Simulation summary

Formula; System; Functional; Remark; Result
β-Si3N4(0001) with 6.0 NH2 and 6.0 NH per nm²; etch step (*N)2(*NH)Si(NH2) + HF(g) + HF(g) → (*N)(*NH)SiF(NH2) + *NH + HF(g) (HF breaking the Si-N back bond (to *N), with a second HF as the proton's relay), 1.50 nm² cell; ωB97M-V//r²SCAN+rVV10 with a CCSD(T) cluster correction; "not checked against measurements; a proton is already shared or passed in the adsorbed state"; E_ads of both molecules together before reaction (negative if bound) -1.30 eV
bare α-quartz SiO2(0001), closed by siloxane bridges; "etch step (*O)3SiF + HF(g) + NH3(g) → (*O)2SiF2 + *OH + NH3(g) (HF breaking the Si-O back bond, with NH3 as the proton's relay; once the site has reacted with 1 HF), 1.44 nm² cell"; HSE06-D3(BJ)//r²SCAN+rVV10 with a CCSD(T) cluster correction; not checked against measurements; "energy of co-adsorption of both molecules prior to reaction (exothermic negative) -0.84 eV; net energy change from isolated reactants to isolated products -0.16 eV; reaction energy from separated reactants to adsorbed products -0.65 eV; desorption energy E_des of the volatile product 0.49 eV"